Formula & Space group & Case & Method & Remark & Substitution energy [eV] \\
\hline
WMoSTe$_{3}$ & P3m1 & point defect As$_\text{Te}$ (site 1 of 3), 1 in 12 & MACE-MPA-0 (machine-learned potential) & doubtful: it includes the strain energy of another functional's geometry & 0.43 \\
MoRe$_{2}$Se$_{4}$ & P1 & point defect W$_\text{Re}$ (site 2 of 4), 1 in 8 & GGA-PBEsol & - & 0.12 \\
ordered Cd$_{0.5}$Hg$_{0.5}$Te & P-4m2 & point defect Sb$_\text{Te}$, 1 in 16 & rev-vdW-DF2 & - & 1.08 \\
ordered CdSe$_{0.75}$S$_{0.25}$ & P-43m & point defect Ga$_\text{Cd}$, 1 in 16 & PET-OMat-S (machine-learned potential) & - & 0.37 \\
GeSi2 & P3m1 & As substituting for Si (next to 4 Si), 1 in 16 & LDA & - & 0.45 \\
CdI2-type MgBr2 & P-3m1 & S substituting for Br, under -0.5% of biaxial strain in the (0001) plane, 1 in 18 & PBE+D3(BJ) & - & 2.50 \\
Pt$_{3}$Hg & Pm-3m & point defect Au$_\text{Hg}$, 1 in 8 & r²SCAN & doubtful & 0.06 \\
SrCu4As2 & R-3m & Y substituting for Sr, 1 in 4 & GGA-PBEsol & - & -0.27 \\
L21 MnNi$_{2}$Sb & - & point defect Pd$_\text{Ni}$, 1 in 16 & MACE-MPA-0 (machine-learned potential) & - & -0.22 \\
Na$_{14}$Mn$_{2}$O$_{9}$ & P-3 & point defect As$_\text{O}$ (site 3 of 3), 1 in 9 & GGA-PBEsol & - & 3.93 \\
ordered MoS$_{0.75}$Se$_{1.25}$ & P3m1 & point defect P$_\text{S}$ (site 1 of 3), 1 in 9 & GGA-PBE & doubtful: it includes the strain energy of another functional's geometry & 1.53 \\
SrCd$_{2}$As$_{2}$ & P-3m1 & point defect Na$_\text{Sr}$, under +1.2% of biaxial strain in the (0001) plane (on the ordered crystal's own axes), 1 in 6 & MACE-MPA-0 (machine-learned potential) & - & 1.79 \\
SnMoSe$_{4}$ & P-6m2 & point defect In$_\text{Sn}$, 1 in 4 & MACE-MPA-0 (machine-learned potential) & doubtful: it includes the strain energy of another functional's geometry & 0.01 \\
MoPt2-type WPt$_{2}$ & - & point defect Nb$_\text{W}$, 1 in 9 & r²SCAN & - & -1.35 \\
VTaC$_{2}$ & R-3m & point defect Nb$_\text{Ta}$, 1 in 7 & GGA-PBE & - & 0.08 \\
InGaPAs & P3m1 & Cd substituting for In (next to 3 As and 1 P), 1 in 8 & GGA-PBEsol & - & 0.57 \\
GeSb2S4 & R3m & P substituting for S (site 3 of 4), 1 in 16 & LDA & - & 0.91 \\
GeSi5N8 & I-4 & O substituting for N (next to 1 Ge and 2 Si), 1 in 16 & r²SCAN & doubtful: it includes the strain energy of another functional's geometry & -0.25 \\
WMo$_{3}$SeTe$_{7}$ & P3m1 & point defect Cr$_\text{Mo}$ (site 3 of 3), 1 in 12 & rVV10 & - & 0.67 \\
C & Fd-3m & Si substituting for C, 1 in 54 & r²SCAN & doubtful: it includes the strain energy of another functional's geometry & 4.44 \\
LaPt$_{2}$Si$_{2}$ & Cmme & point defect In$_\text{Si}$ (5-fold site), 1 in 12 & GGA-PBEsol & - & 0.99 \\
InGa$_{2}$Al$_{3}$N$_{6}$ & P1 & point defect Si$_\text{Ga}$ (site 2 of 2), 1 in 4 & PBE+D3(BJ) & doubtful: it includes the strain energy of another functional's geometry & -0.09 \\
ordered Ta$_{0.5}$Nb$_{0.5}$C & P-6m2 & point defect Mo$_\text{Nb}$, 1 in 8 & GGA-PBEsol & - & 1.05 \\
HfPtS2Se2 & Imm2 & Bi substituting for Hf, 1 in 4 & GGA-PBEsol & doubtful: it includes the strain energy of another functional's geometry & 3.80 \\
Y2AsBr3 & #123 & selenium-on-arsenic substitution, site fraction 1/4 & PET-MAD-S 1.6 (machine-learned potential) & - & -1.61 \\
ordered W$_{0.5}$Mo$_{0.5}$C & Pmm2 & point defect N$_\text{C}$ (next to 2 Mo and 4 W), 1 in 16 & r²SCAN & doubtful: it includes the strain energy of another functional's geometry & -1.30 \\
ordered Ge$_{1.5}$Si$_{1.5}$N$_{4}$ & R3 & point defect In$_\text{Ge}$, 1 in 6 & LDA & - & 2.61 \\
orthorhombic cadmium metastannate & - & point defect Cu$_\text{Cd}$, 1 in 8 & vdW-DF2 & doubtful: it includes the strain energy of another functional's geometry & 2.26 \\
InAl$_{2}$GaO$_{6}$ & R3 & point defect Mg$_\text{In}$, 1 in 4 & MACE-MPA-0 (machine-learned potential) & - & -1.84 \\
alpha-Si3N4 & P31c & C substituting for N (site 2 of 4), 1 in 16 & revTPSS & doubtful: it includes the strain energy of another functional's geometry & 3.15 \\
ordered Cd$_{0.5}$Zn$_{0.5}$Te & P3m1 & point defect Al$_\text{Cd}$ (site 3 of 3), 1 in 9 & PET-OMAD-S (machine-learned potential) & - & 0.16 \\
CdSnSb$_{2}$ & R3m & point defect Se$_\text{Sb}$ (next to 1 Cd and 3 Sn), 1 in 14 & r²SCAN & doubtful: it includes the strain energy of another functional's geometry & -0.04 \\